Calculated properties

| Crystal | Symmetry | Method | E_f [eV atom⁻¹] |
|---|---|---|---|
| monoclinic PdMnLi₃O₆ | C2, #5 | r²SCAN | -1.58 |
| orthorhombic Pd₂LaCa | Pmc2₁, #26 | r²SCAN | -0.78 |
| orthorhombic AgSe₂ | Pnnm, #58 | r²SCAN | -0.09 |
| tetragonal InPt₂Hf₂ | P4/mbm, #127 | r²SCAN | -1.02 |
| rhombohedral PuTl₃Rb₃Br₈ | R3̄m, #166 | r²SCAN+U | -1.56 |
| rhombohedral SnAg₁₂Te₇ | R3̄, #148 | r²SCAN+rVV10 | -0.02 |
| trigonal AuPt₂Te₃ | P3̄m1, #164 | r²SCAN | -0.29 |
| monoclinic Rh₃FeSb₈ | P2/m, #10 | r²SCAN | -0.34 |
| orthorhombic ZrMnRbS₃ | Cmcm, #63 | r²SCAN | -1.56 |
| RbAt | Fm-3m | r²SCAN+rVV10 | -1.51 |
| monoclinic PaHg₂Tl₃Se₆ | C2/m, #12 | r²SCAN+rVV10 | -0.71 |
| orthorhombic CoTi₃C | Cmcm, #63 | r²SCAN | -0.53 |
| monoclinic TmEr₂K₃O₆ | C2/m, #12 | r²SCAN | -3.09 |
| orthorhombic NiIr₂Ge | Fmmm, #69 | r²SCAN | -0.11 |
| Na2H2Se | C2/c | r²SCAN | -0.73 |
| Cs2PtH6 | Fm-3m | r²SCAN | -0.48 |
| tetragonal ordered LiMg₀.₅Cd₀.₅Bi | P4̄m2, #115 | r²SCAN+rVV10 | -0.42 |
| tetragonal MnCr₂ | I4/mmm, #139 | r²SCAN | 0.03 |
| monoclinic SnIrBa₄ | C2/c, #15 | r²SCAN | -0.43 |
| CrMnAl | I4mm | r²SCAN | -0.15 |
| triclinic HBr₃ | P1̄, #2 | r²SCAN+rVV10 | -0.12 |
| Sc4Pt2Zn | R-3m | r²SCAN | -0.93 |
| trigonal CdCs₃Ge₂Br₉ | P3̄m1, #164 | r²SCAN+rVV10 | -1.31 |
| orthorhombic AmScCsSe₅ | Cmcm, #63 | r²SCAN+rVV10 | -1.51 |